[r²SCAN] Fe in Fm-3m, +4.5% biaxial strain in the (110) plane, other dimensions held: density of states N(E) averaged over approximately EF ± 0.2 eV = 0.802 states/eV per atom, Fermi velocity averaged over the Fermi surface = 4.217 10⁵ m/s, spin polarisation near the Fermi level = -67.96 %, largest local spin magnetic moment μ_spin = 2.730 Bohr magnetons [experimental value: unstrained Fe (γ (fcc), Fm-3m): ordered moment 0.7 μB (for Fe, approximate, metastable γ-Fe at low temperature)]
[PBE] LaAgAl3 in I4mm: density of states N(E) averaged over approximately EF ± 0.2 eV = 0.280 states/eV per atom